WMnFe2 (F-43m) by PBE → energy of formation 0.0 eV per atom
Na3As-type K3As (P63/mmc) by HSE06 → energy of formation -0.4 eV per atom [observed: formation enthalpy = -186.2 kJ/mol (298 K)]
Tl3CrBrCl4 (C2) by r2SCAN+U+rVV10 → energy of formation -1.1 eV per atom
SrTe2O7 (Imma) by r2SCAN → energy of formation -1.5 eV per atom
HoInS3 (R32) by r2SCAN+rVV10 → energy of formation -1.5 eV per atom
skutterudite CaFe4P12 by r2SCAN → energy of formation -0.5 eV per atom
Sr2CuF6 (P2_1) by PBEsol → energy of formation -3.1 eV per atom
PuHg2 (P6/mmm) by HSE06 → energy of formation -0.5 eV per atom
MnSc2CrO7 (C2/m) by r2SCAN → energy of formation -2.9 eV per atom
Na6O(O2)2 (R3m) by r2SCAN → energy of formation -1.2 eV per atom
Cs3V7O16 (R3m) by r2SCAN+U → energy of formation -2.5 eV per atom
scandium metaphosphate (Cc) by r2SCAN+rVV10 → energy of formation -2.7 eV per atom